Simulation summary

According to DFT (LDA), wurtzite Zn0.67Mg0.33O with Li on 8.33% of the cation sites and compensating vacancies on 4.17% of the O sites (stress-free, one quasi-random Zn28Mg16Li4O46 cell) (remark: not checked against measurements) has an ε11^S (static, ⊥ c) of 7.34 and a static dielectric constant parallel to c at constant strain, ε∥^S of 8.31.
According to r²SCAN+rVV10 on rescaled r²SCAN geometries, the F–vacancy complex in titanium [P63/mmc, No. 194] (fluorine with 5 Ti in its first coordination shell) (remark: not checked against measurements) has an Eb of interstitial F to the vacancy (no ZPE, Eb > 0 for attraction) of 0.63 eV and an Eb(F–vacancy) for interstitial F (positive = bound, incl. r²SCAN ZPE) of 0.63 eV.